Simulation summary

Calculations on Ba3HfO9Ti2 [P4mm] (-3% [001] uniaxial strain) with PBE+U yield a calculated E_gap of 2.09 eV.
With rev-vdW-DF2, we obtain for CdCl2-type cobalt chloride [R-3m] ((0001) in-plane biaxial strain of -2.25%) a lowest ω_opt(Γ) (< 0 if imaginary) of 160.7 cm^-1.
With MACE-MPA-0 (machine-learned potential), we obtain for ordered HgS0.6Se0.4 [R3m] an average volume per atom of 28.7 Å³ per atom.
With PBEsol, we obtain for trirutile lithium hexafluorotitanate (remark: without LO-TO splitting) an ω_max(Γ) of 695 cm^-1.